crystal & symmetry & case & theory & remark & result \\
\hline
orthorhombic Al1 Ga1 In1 P3 & Imm2 & +1% biaxial strain in the (001) plane & DFT-PBE & - & reciprocal of the direction-averaged inverse hole effective mass 0.217 m_0; strain energy per atom 1.556 meV per atom; average of the two in-plane principal stresses (tension taken as positive) 1.094 GPa \\
hexagonal Ba1 Hg1 Pb1 Se3 & P$\bar{6}$ & - & DFT-PBE & - & reciprocal of the direction-averaged inverse hole effective mass 0.880 m_0 \\
cubic CaZrO3 & Pm-3m & at 3 GPa & DFT (r2SCAN) & doubtful & reciprocal of the direction-averaged inverse hole effective mass 1.274 m_0 \\
Ba3Ti2O7 & Fmm2 & - & DFT (r2SCAN) & doubtful & reciprocal of the direction-averaged inverse hole effective mass 1.478 m_0 \\
monoclinic N2 O1 Si1 Ti1 & P2$_{1}$ & - & LDA+U & doubtful & reciprocal of the direction-averaged inverse hole effective mass 3.066 m_0 \\
CdZn6O7 & Imm2 & on the lattice of MgZn6O7 & DFT (LDA) & - & reciprocal of the direction-averaged inverse hole effective mass 0.378 m_0 \\
monoclinic Cu1 La1 S1 Te1 & P2$_{1}$/c & +0.75% biaxial strain in the (010) plane & DFT (r2SCAN) & - & reciprocal of the direction-averaged inverse hole effective mass 0.405 m_0; strain energy per atom 0.810 meV per atom; average of the two in-plane principal stresses (tension taken as positive) 0.800 GPa \\
YSc2In3N6 & C2/m & +1.5% biaxial strain in the (010) plane, other dimensions held & DFT-PBEsol & doubtful & reciprocal of the direction-averaged inverse hole effective mass 0.558 m_0 \\
monoclinic ordered In$_{0.5}$Al$_{0.5}$N & Cm & - & PBE+D3 & - & reciprocal of the direction-averaged inverse hole effective mass 1.339 m_0 \\
I2 Te2 Y1 & - & sheet & DFT (r2SCAN) & - & reciprocal of the direction-averaged inverse hole effective mass 3.209 m_0 \\
rhombohedral ordered In$_{0.4}$Ga$_{0.6}$N & R3m & - & DFT (LDA) & doubtful: the gap is so narrow that the bands may be inverted & reciprocal of the direction-averaged inverse hole effective mass 0.187 m_0 \\
monoclinic Cd1 S3 Se1 Zn3 & Cm & +1.6% biaxial strain in the (001) plane & DFT-PBE & - & reciprocal of the direction-averaged inverse hole effective mass 0.354 m_0; strain energy per atom 3.230 meV per atom; average of the two in-plane principal stresses (tension taken as positive) 1.426 GPa \\
rhombohedral C2 Hf1 Si1 & R3m & - & DFT-PBE & doubtful & reciprocal of the direction-averaged inverse hole effective mass 1.145 m_0 \\
tetragonal Br1 Hg1 I1 & P$\bar{4}$m2 & - & PBE+D3(BJ) & - & reciprocal of the direction-averaged inverse hole effective mass 0.512 m_0 \\
rhombohedral Al1 Ga1 O6 Sc2 & R3 & - & DFT-PBE & doubtful & reciprocal of the direction-averaged inverse hole effective mass 1.295 m_0 \\
InGaAlN3 & P3m1 & - & DFT-PBE & doubtful & reciprocal of the direction-averaged inverse hole effective mass 0.366 m_0 \\
wurtzite AlP & P63mc & - & DFT-PBE & - & reciprocal of the direction-averaged inverse hole effective mass 0.439 m_0; polycrystalline shear modulus in the Voigt-Reuss-Hill approximation 45.44 GPa; E$_{VRH}$ 115.2 GPa; single-crystal elastic constant C11 149.5 GPa; single-crystal elastic constant C12 56.20 GPa \\
monoclinic Os1 S1 Sb1 & P2$_{1}$/c & +4.5% uniaxial strain along [100], other dimensions held & DFT (LDA) & - & reciprocal of the direction-averaged inverse hole effective mass 0.594 m_0 \\
monoclinic ordered Si$_{0.5}$Ge$_{2.5}$N$_{4}$ & Pm & -0.75% uniaxial strain along [001] & DFT-PBEsol & doubtful & reciprocal of the direction-averaged inverse hole effective mass 7.070 m_0 \\
tetragonal Mg1 O4 Sn1 Zn2 & P$\bar{4}$2m & +1.6% uniaxial strain along [001] & PBE+D3 & doubtful & reciprocal of the direction-averaged inverse hole effective mass 1.702 m_0 \\
cubic cesium trichlorogermanate & - & - & MS2 & - & reciprocal of the direction-averaged inverse hole effective mass 0.098 m_0; polycrystalline shear modulus in the Voigt-Reuss-Hill approximation 12.26 GPa; E$_{VRH}$ 31.48 GPa; single-crystal elastic constant C11 51.01 GPa; single-crystal elastic constant C12 10.98 GPa \\
trigonal magnesium orthogermanate (Mg$_{2}$GeO$_{4}$) & P$\bar{3}$m1 & +1% biaxial strain in the (0001) plane & DFT (r2SCAN) & - & reciprocal of the direction-averaged inverse hole effective mass 4.221 m_0 \\
aluminum chloride & C2/m, no. 12 & (001) in-plane biaxial strain of +2.4%, no out-of-plane cell relaxation & PBE+D3(BJ) & - & reciprocal of the direction-averaged inverse hole effective mass 1.712 m_0; strain energy per atom 7.358 meV per atom; average of the two in-plane principal stresses (tension taken as positive) 2.087 GPa \\
trigonal Al1 In1 N3 Sc1 & P3m1 & +0.75% uniaxial strain along [11-20] & DFT-PBEsol & - & reciprocal of the direction-averaged inverse hole effective mass 0.779 m_0; strain energy per atom 0.614 meV per atom; axial stress under uniaxial loading (tensile positive) 2.408 GPa \\